Simulation summary

DD-PBE0 on HSE06 geometries run on alpha-Al2O3, (Y_Al + v_Al) complex, charge 0, spin 1/2, about C1 symmetry, nucleus: Al with 6 O at 1.86 to 1.97 Å, part of the defect, 3.64 Å from the atom with the most spin (remark: a lower, rearranged state exists) finished: quadrupole coupling eQVzz/h of ²⁷Al = 5.14 MHz, net spin on the atom (in its Voronoi cell) = 0.000 electrons
r2SCAN+rVV10 with HSE06 band edges run on monoclinic As2Se3 (space group P2_1/c), Al_i (remark: a lower state may be missing) finished: transition level above valence band (+1/-1) = 1.15 eV, transition level below conduction band (+1/-1) = 0.84 eV
HISS run on aluminum on the gallium site near the interface of a-Al2O3 on a-InGaZnO4, d = 2.2 Å from interface 1 into a-InGaZnO4, local coordination 5 × O (remark: one site in one model; includes a wider rearrangement of the stack; involves a charge at which the stack's own anions bond to each other; the same calculation in HSE06 missed its lab check) finished: effective correlation energy U (charge +1) = -1.03 eV
DFT-r2SCAN run on wurtzite AlN (space group P6_3mc), Au_Al, charge -2, atom: Al with 4 N at 1.81 to 1.91 Å, 3.1 Å from the defect finished: Bader charge of Al (ground state) = 2.40 e, change in the Bader charge of Al (from the perfect crystal) = 0.00 e
rev-vdW-DF2 run on atomic Cl adsorbed on Si-terminated MnP-type RhSi(011) (axes b < a < c) precovered with 8.8 Cl per nm², simulation cell of 1.58 nm² in the surface plane finished: net Bader charge on the adsorbate = -0.36 e, work function change on adsorption = 0.00 eV, highest harmonic wavenumber of the adsorbate = 262 cm-1
HSE06 ΔSCF on r2SCAN+rVV10 geometries run on clean (111) facet of bixbyite-structured In2O3, surface O atom (bonded to H and 3 In; 0.1 Å above the adsorbate-free surface's top heavy atom) beside reacted HCl (split into Cl (on In) and H (on O)), adsorbed at an areal density of 0.56/nm² (remark: its lab check passed, but had no case like this; other products may be lower) finished: core-level O 1s binding energy (from the vacuum level of the adsorbate-free surface, calibrated to one measured line) = 537.01 eV, core-level O 1s binding-energy shift (relative to the substrate's own line) = 2.11 eV
DFT-HSE06 run on zinc-blende BN, (S_N + v_B) complex, charge +1, spin 1/2, about Cs symmetry, nucleus: N with 3 B at 1.53 to 1.56 Å, 2.86 Å from the atom with the most spin (remark: may be spin-contaminated) finished: principal ¹⁴N hyperfine value (smallest in size) = -22.4 MHz, principal ¹⁴N hyperfine value (middle in size) = -23.0 MHz, principal ¹⁴N hyperfine value (largest in size) = -111 MHz, core-polarization part of the isotropic ¹⁴N hyperfine coupling = 28.8 MHz
B2GP-PLYP-D3(BJ)//ωB97X-D3(BJ) run on gas-phase reaction e + SeH(NiPr2) → NiPr2⁺ + SeH⁻ + e (ion-pair formation, rearranged cation) (remark: not checked against measurements) finished: thermochemical threshold energy at 0 K = 4.45 eV
ωB97M-V/SMD//B3LYP-D4 run on the second transition state in the aqueous oxidation of the Si-Si bond of SiH3-SiH3 (a cluster model of silicon) by HO2⁻, no further explicit waters, etchant at 1 mol/L, multistep oxidation; at this point: Si-O forms and Si-O breaks finished: Si-Si Wiberg bond order (bond to the leaving group) = 1, intrinsic atomic orbital charge on the central Si = 0.41 e, intrinsic atomic orbital charge on the leaving Si = 0.42 e, Si-O Wiberg bond order (forming bond) = 0.10
DFT-r2SCAN run on Hf (space group P6_3/mmc), S substituting for Hf at the I2 intrinsic stacking fault on (0001) (remark: the defect leaves one of the sites that were tried) finished: distance from S to its nearest atom (on the site nearest the fault plane) = 2.49 Å, distance from S to its nearest atom (far from the fault) = 2.658 Å, relaxation volume (far from the fault) = -7.0 Å³
PW6B95-D3(BJ)//ωB97X-D3(BJ) run on reaction of TiF4 with CH3CH2OH to form Ti(CH3CH2O)F3 and HF in the gas phase (remark: the same calculation in ωB97M-V missed its lab check on transition metals' reaction enthalpies) finished: reaction enthalpy at 298 K = 15.3 kJ/mol
DFT-r2SCAN run on amorphous 1:4:1 indium-gallium-zinc oxide, O atom (bonded to 3 Ga; 2.62 Å from the defect) at interstitial H (charge -1; as a hydroxyl; nearest metals Zn at 2.4 Å, Ga at 2.4 Å, Ga at 2.4 Å, Ga at 2.5 Å and Ga at 2.7 Å) (remark: not checked against measurements; a learned potential made the glass; metals trap two of the electrons, and in HSE06 such forms are almost never as stable as charge +1; includes a lasting rearrangement of the glass; without the cell's charged background, about 0.2 eV higher per unit of positive charge; with the core hole its sign may differ) finished: initial-state O 1s binding-energy shift (relative to its element's mean in the defect-free film) = 0.26 eV, initial-state O 1s binding-energy shift (relative to the same atom without the defect) = 0.28 eV
ωB97X-D3(BJ) run on gaseous Ru(CH3O)Cl(CO)3 finished: dipole moment = 3.33 D
BEEF-vdW on rev-vdW-DF2 geometries run on bare CoSi2(111), ending in a Si-Co-Si trilayer, ordered monolayer of the amine C10H6F17N (R-NH2 → RNH2*, R = 1H,1H,2H,2H-perfluorodecyl), molecular coverage 2.34 nm⁻², 2 per periodic cell (remark: this kind of calculation missed its lab check; such changes were mostly too negative) finished: change in work function on coating = -1.49 eV
DFT-HSE06 run on monoclinic Ga2O3, (Al_Ga + Li_Ga) complex, charge +1, spin 3/2, on the Ga site with 4 O at a mean 1.84 Å and the Ga site with 6 O at a mean 2.00 Å, about C1 symmetry, nucleus: O with 2 Ga at 1.90 to 2.01 Å and 1 Li at 1.92 Å, 2.97 Å from the atom with the most spin (remark: the ground state is unsure) finished: principal ¹⁷O hyperfine value (smallest in size) = 21.1 MHz, principal ¹⁷O hyperfine value (middle in size) = 21.5 MHz, principal ¹⁷O hyperfine value (largest in size) = -104 MHz, core-polarization part of the isotropic ¹⁷O hyperfine coupling = 35.7 MHz
optB88-vdW//rev-vdW-DF2 run on reaction Si2H6* → SiH3SiH2* + H* on Si-terminated tetragonal MoSi2(112) precovered with 1.8 C6H6 per nm², simulation cell of 1.65 nm² in the surface plane (remark: the same calculation in rev-vdW-DF2 missed its lab check on clean surfaces' barriers; DFT didn't follow the whole path) finished: activation barrier from the adsorbed reactant = 0.45 eV, energy of the transition state relative to the gas-phase reactant = -0.18 eV